Simulation summary

Crystal  System  Functional  Remark  Energy of the final state relative to the neutral dangling bond alone, H2 in the gas and a hole at the valence edge of 4H-SiC [eV]
C3≡Si• dangling bond near the SiO2/4H-SiC(11-20) interface  0.8 Å into the 4H-SiC from interface 2, total charge +1, reaction: Si-H + H in a bond of the channel → bare Si + H2  HISS  one path at one site in one model; an end point may not be fully relaxed; the same calculation in HSE06 missed its lab check  -1.49